First-principles data

Calculations on YIn2AlAs4 [I4/mmm] with PET-MAD-S 1.6 (machine-learned potential) yield a GH of 31.96 GPa, a modulus of elasticity (Hill average) of 83.99 GPa, an elastic stiffness coefficient c11 of 142.3 GPa, an elastic stiffness coefficient c12 of 38.75 GPa, an elastic stiffness coefficient c13 of 40.71 GPa and an elastic stiffness coefficient c33 of 152.2 GPa. Calculations on YAlB2O6 [R-3] with r2SCANh yield a computed E_gap of 7.15 eV. Calculations on SrSb4O6Br2 [I4/mmm] with HISS+SOC yield a computed E_gap of 1.56 eV. With optB88-vdW, we obtain for Ta₄Pt₅Pd [P4/mmm, no. 123] a density of states within about 0.2 eV of the Fermi energy of 0.627 states/eV per atom.